Computed values

Crystal  Symmetry  System  Method  Result
hexagonal As2 Ba1 Hf1  #194  -  PBEsol  density of states within about 0.2 eV of the Fermi energy 0.199 states/eV per atom; polycrystalline shear modulus in the Voigt-Reuss-Hill approximation 38.85 GPa; Young's modulus E in the Hill approximation 98.36 GPa; elastic modulus C11 102.0 GPa; elastic modulus C12 45.28 GPa; elastic modulus C13 53.08 GPa
orthorhombic Ga1 Ta1  #63  -  LDA  density of states within about 0.2 eV of the Fermi energy 0.224 states/eV per atom; average Fermi velocity 5.217 10⁵ m/s
L21 HfNi2Sn  -  -  LDA  density of states within about 0.2 eV of the Fermi energy 0.532 states/eV per atom; average Fermi velocity 4.009 10⁵ m/s
W3N  P6322  -  MS-B86bl  density of states within about 0.2 eV of the Fermi energy 0.512 states/eV per atom
cubic FeSi (iron monosilicide)  #221  pressurized to 12 GPa  GW (G0W0@PBEsol)  density of states within about 0.2 eV of the Fermi energy 0.074 states/eV per atom
orthorhombic In1 Sc2 Zr1  #25  -  OFR2  density of states within about 0.2 eV of the Fermi energy 0.824 states/eV per atom; average Fermi velocity 2.440 10⁵ m/s
tetragonal Mo1 Si1 V1  #129  -  WC  density of states within about 0.2 eV of the Fermi energy 0.679 states/eV per atom
Mg2Sc2Cd3Zn  P-4m2  -  rev-vdW-DF2  density of states within about 0.2 eV of the Fermi energy 0.386 states/eV per atom
tetragonal Au1 In2 Ti1  #123  -  MS2  density of states within about 0.2 eV of the Fermi energy 0.540 states/eV per atom; average Fermi velocity 4.506 10⁵ m/s
ZrSnSe3Te  P3m1  on the lattice of ZrTiSe3Te  HSE06  density of states within about 0.2 eV of the Fermi energy 0.174 states/eV per atom
TiSTe  P-6m2  at 1.5 GPa  r2SCAN  density of states within about 0.2 eV of the Fermi energy 0.651 states/eV per atom; spin polarization near the Fermi level 28.87 %; largest single-site spin moment (m_max) 0.153 Bohr magnetons
orthorhombic Sc2 Se4 Ti1  #65  -  PBEsol+SOC  density of states within about 0.2 eV of the Fermi energy 0.613 states/eV per atom; largest single-site spin moment (m_max) 0.558 Bohr magnetons; maximum magnitude of the site-projected orbital moment 0.013 Bohr magnetons
tetragonal Al2 Ca1 Ga1 Si1  #107  -  HSE06  density of states within about 0.2 eV of the Fermi energy 0.367 states/eV per atom
Zr3SnH  Pm-3m  -  r2SCAN  density of states within about 0.2 eV of the Fermi energy 1.008 states/eV per atom; orientationally averaged unscreened plasma frequency 3.682 eV; ρ_0λ averaged over transport directions 11.36 10⁻¹⁶ Ω m²
rhombohedral Au1 C1 V2  #160  -  r2SCAN+SOC  density of states within about 0.2 eV of the Fermi energy 0.637 states/eV per atom; average Fermi velocity 3.033 10⁵ m/s
tetragonal La1 Sn2 Y1  #123  lattice parameters set to LaYAl2 values  LDA (VWN)  density of states within about 0.2 eV of the Fermi energy 1.291 states/eV per atom; average Fermi velocity 3.075 10⁵ m/s